Crystal  Case  Theory  Remark  In 3d core-level binding energy shift relative to the In average in the defect-free film [eV]
amorphous InGaZnO₄ cooled from the melt at 3 K/ps  In atom (neighbours O at 2.03, 2.13, 2.16, 2.22 and 2.29 Å; nearest metal Zn at 3.07 Å; 2.91 Å from the defect) at interstitial H (charge +1; as a hydroxyl; nearest metals Zn at 2.4 Å, Zn at 2.4 Å, In at 2.6 Å, Zn at 2.7 Å and In at 2.9 Å)  HSE06 ΔSCF on r2SCAN geometries  not checked against measurements; a learned potential made the glass; without the cell's charged background, about 0.2 eV higher per unit of positive charge  0.30